DFT results

Calculations on cesium tetraiodogallate (space group P4_2/nmc, #137) with rev-vdW-DF2 yield a D_calc of 3.92 g/cc and a decomposition energy (negative if stable) of 51 meV per atom.
With r2SCAN+rVV10, we obtain for Li3TlHgSe3 (space group P222_1, #17) a D_calc of 6.12 g/cc, a decomposition energy (negative if stable) of 47 meV per atom and an atomisation energy per atom of 2.91 eV per atom.
With DFT-r2SCAN, we obtain for NaScP2Se6 (space group P2/c, #13) a D_calc of 3.70 g/cc, a decomposition energy (negative if stable) of 27 meV per atom and an atomisation energy per atom of 3.52 eV per atom.
With DFT-r2SCAN, we obtain for Li2Mn5Al5 (space group P4/mmm, #123) a D_calc of 4.08 g/cc, a decomposition energy (negative if stable) of 72 meV per atom, an atomisation energy per atom of 3.30 eV per atom and a density of states at the Fermi level of 0.26 per eV per atom.
With DFT-r2SCAN, we obtain for AcCuO3 (space group Pm-3m, #221) a D_calc of 9.38 g/cc, a decomposition energy (negative if stable) of -76 meV per atom, an atomisation energy per atom of 5.47 eV per atom and a density of states at the Fermi level of 0.07 per eV per atom.
Calculations on NaAgHgCl5 (space group Cc, #9) with r2SCAN+rVV10 yield a D_calc of 4.19 g/cc, a decomposition energy (negative if stable) of 50 meV per atom and an atomisation energy per atom of 2.47 eV per atom.
With DFT-r2SCAN, we obtain for anhydrous magnesium perchlorate (space group C2/m, #12) a D_calc of 2.43 g/cc, a decomposition energy (negative if stable) of 86 meV per atom and an atomisation energy per atom of 2.98 eV per atom. When Mg(ClO4)2 (P21/c) is measured, the density is 2.6 g/cm³ (given as specific gravity).
With DFT-r2SCAN, we obtain for LiCaAgC4 (space group Cm, #8) a D_calc of 2.84 g/cc, a decomposition energy (negative if stable) of 369 meV per atom and an atomisation energy per atom of 5.06 eV per atom.
With DFT-PBE, we obtain for LaIrBe (space group P4/nmm, #129) a D_calc of 8.67 g/cc, a decomposition energy (negative if stable) of 60 meV per atom, an atomisation energy per atom of 5.61 eV per atom and a density of states at the Fermi level of 0.89 per eV per atom.
Calculations on Pa3USb5 (space group P63/mcm) with DFT-PBE yield a D_calc of 10.74 g/cc, a decomposition energy (negative if stable) of -6 meV per atom, an atomisation energy per atom of 4.99 eV per atom and a density of states at the Fermi level of 1.97 per eV per atom.
Calculations on KHgBi (space group I4_1md, #109) with DFT (LDA) yield a D_calc of 7.22 g/cc and a density of states at the Fermi level of 0.286 per eV per atom.
Calculations on BaNdFe2O5 (space group P4/mmm) with r2SCAN+U yield a D_calc of 6.56 g/cc and a decomposition energy (negative if stable) of 16 meV per atom.
With DFT-r2SCAN, we obtain for RbAuBr2 (space group I4/mcm) a D_calc of 5.22 g/cc, a decomposition energy (negative if stable) of 24 meV per atom and an atomisation energy per atom of 2.80 eV per atom.
Calculations on Li7N2Cl (space group Cmcm, #63) with DFT-r2SCAN yield a D_calc of 1.66 g/cc and an atomisation energy per atom of 2.89 eV per atom.
Calculations on LaPtH5 (space group Pmc2_1, #26) with DFT-r2SCAN yield a D_calc of 7.68 g/cc and an atomisation energy per atom of 3.56 eV per atom.
Calculations on YNi2B2 (space group I4/mmm, #139) with DFT (LDA) yield a D_calc of 7.00 g/cc and a density of states at the Fermi level of 0.85 per eV per atom.
With DFT-PBE, we obtain for Li2BaTiS4 (space group I-42m) a D_calc of 2.92 g/cc, a decomposition energy (negative if stable) of 7 meV per atom and an atomisation energy per atom of 4.39 eV per atom.
Calculations on Ti4CuAl8 (space group Cmmm, #65) with DFT-r2SCAN yield a D_calc of 3.80 g/cc, a decomposition energy (negative if stable) of 99 meV per atom, an atomisation energy per atom of 4.30 eV per atom and a density of states at the Fermi level of 0.64 per eV per atom.
Calculations on RhNbO4 (space group Cmm2, #35) with DFT-r2SCAN yield a D_calc of 6.42 g/cc, a decomposition energy (negative if stable) of -8 meV per atom and an atomisation energy per atom of 5.94 eV per atom.
With DFT-r2SCAN, we obtain for Li7Ni2Rh5B4 (space group Amm2) a D_calc of 5.75 g/cc, a decomposition energy (negative if stable) of 12 meV per atom, an atomisation energy per atom of 4.40 eV per atom and a density of states at the Fermi level of 0.28 per eV per atom.
Calculations on SrRh2Sb2 (space group P4/nmm) with DFT-r2SCAN yield a D_calc of 8.06 g/cc, a decomposition energy (negative if stable) of -24 meV per atom, an atomisation energy per atom of 4.34 eV per atom and a density of states at the Fermi level of 0.505 per eV per atom.
With DFT-r2SCAN, we obtain for CrMnSn4 (space group P4/nbm) a D_calc of 7.53 g/cc, a decomposition energy (negative if stable) of 98 meV per atom, an atomisation energy per atom of 3.21 eV per atom and a density of states at the Fermi level of 0.43 per eV per atom.
Calculations on RbClO4 (space group I-42m) with rev-vdW-DF2 yield a D_calc of 2.66 g/cc. As measured, RbClO4 (Pnma) has a density of 3.01 g/cm³.
With DFT-r2SCAN, we obtain for KLi3Eu2P3 (space group P-6m2) a D_calc of 3.83 g/cc, a decomposition energy (negative if stable) of 7 meV per atom, an atomisation energy per atom of 3.24 eV per atom and a density of states at the Fermi level of 0.75 per eV per atom.